Computed values

Q: What does r2SCAN shifted to the HSE06 gap+SOC give for Bi$_{3}$O$_{4}$F [C2/c]?
A: The real part of the refractive index for E ∥ b at 589 nm is 2.29, the refractive index for 589 nm light polarised at an angle of 4° to the a-axis is 2.32 and the refractive index n for 589 nm light polarised almost normal to the a–b plane is 2.39.

Q: What does r2SCAN+rVV10 give for CrTiSe$_{4}$ [P2/m]?
A: The compression modulus is 42 GPa.

Task: estimate the r2SCAN result for Li$_{2}$YIn [Fm$\bar{3}$m].
Answer: imaginary part of the interband dielectric function at 3 eV 23 and imaginary part of the interband dielectric function at 5 eV 9.8

Task: estimate the r2SCAN+rVV10 result for La$_{2}$Ge$_{2}$Se [R$\bar{3}$m].
Answer: C$_{abs}$/V of a small sphere in water (400–700 nm) 23 μm²/μm³ and C$_{abs}$/V of a small sphere in water (700–1350 nm) 5.1 μm²/μm³

Q: What does r2SCAN+rVV10 shifted to the HSE06 gap give for Na2LaAcTe4 [P2/m]?
A: The theoretical energy difference ΔE (absorption onset minus band gap) is 0.65 eV, the E$_{onset}$ (direct absorption, α = 10/μm) is 2.82 eV, the 589 nm absorption coefficient due to k-conserving transitions is 0.00 per μm and the ideal solar cell efficiency η (thickness L = 0.5 μm, direct absorption) is 6.2 %.

Q: What does r2SCAN+rVV10 give for C12H10N2NiO4 [C2/c]?
A: The ratio of bulk modulus to shear modulus is 3.40, the longitudinal sound velocity is 3.31 km s⁻¹, the transverse elastic wave velocity v$_{t}$ is 1.52 km s⁻¹, the Debye-averaged speed of sound is 1.71 km s⁻¹, the Debye characteristic temperature is 230 K and the κ$_{ph}$,min is 0.72 W/mK.

Q: What does r2SCAN give for Sr$_{2}$CoPdN [P4/mmm]?
A: The perceptual lightness L* is 73, the CIE a* is 3, the CIELAB b* is -1 and the chroma C* is 3.

Task: estimate the r2SCAN+U result for Y$_{2}$V$_{2}$O$_{7}$ [P$\bar{1}$].
Answer: second-order elastic constant C$_{24}$ 9.0 GPa, second-order elastic constant C$_{25}$ 10.6 GPa, second-order elastic constant C$_{26}$ 7.6 GPa, second-order elastic constant C$_{34}$ 1.9 GPa, second-order elastic constant C$_{35}$ -22.8 GPa and second-order elastic constant C$_{36}$ -10.9 GPa